First-principles data

According to r²SCAN, AuEuTeF in P4/nmm, no. 129 has a lowest zone-centre optic mode frequency (negative when imaginary) of -37.93 cm-1. In the lab, unstrained Ga2O3 (α, corundum, R-3c) shows a band gap of 5.1 eV. At the vdW-DF-cx level, α-Ga2O3 (-1.2% biaxial strain in the (10-10) plane) shows a calculated band gap of 2.87 eV. At the r²SCAN level, Zn2CaO3 in Immm, no. 71 (on the lattice of SrZn2O3) shows a bulk modulus B of 104 GPa. At the TM level, U2RhMg8 in P4/mmm shows a magnetic moment of 0.59 μB/atom. According to LDA, Al4Cu2Rh in Cmmm, no. 65 (+1% biaxial strain in the (001) plane) has a calculated band gap of 0.00 eV. According to r²SCAN, tetragonal PtS (-0.75% biaxial strain in the (001) plane) has a lowest zone-centre optic mode frequency (negative when imaginary) of 108.2 cm-1. According to r2SCAN+rVV10, Ag3V in Pm-3m, no. 221 has an atomic volume of 17.0 Å³ per atom. According to MS-PBEl, Pd6RhV in P4/mmm, no. 123 has a density of states within about 0.4 eV of the Fermi energy of 1.172 states/eV per atom. At the r²SCAN level, FePdCu2 in I-4m2 (spins 120° spiral) shows a magnetic moment of 0.00 μB/atom. At the EAM (force field) level, Al3NiW2 in R-3m, no. 166 (remark: doubtful: it relaxed to a cell whose proportions differ from the given one's by over 8%) shows a second-order elastic constant C44 of 59.28 GPa, a Poisson's ratio from the Hill-averaged bulk and shear moduli of 0.348, a polycrystalline longitudinal elastic wave velocity v_l of 5.274 km/s, an isotropic aggregate V_S of 2.543 km/s and a Θ_D (elastic) of 343.0 K. At the PET-MAD-S 1.6 (machine-learned potential) level, ZnHgMg3Te5 in R3m, no. 160 shows a second-order elastic constant C44 of 11.79 GPa, a Poisson's ratio from the Hill-averaged bulk and shear moduli of 0.336, a polycrystalline longitudinal elastic wave velocity v_l of 3.385 km/s, an isotropic aggregate V_S of 1.683 km/s and a Θ_D (elastic) of 175.3 K. According to HSE06, anti-K2NiF4-type Bi2Ca4O (+1.5% uniaxial strain along [100], other dimensions held) has a calculated band gap of 1.46 eV.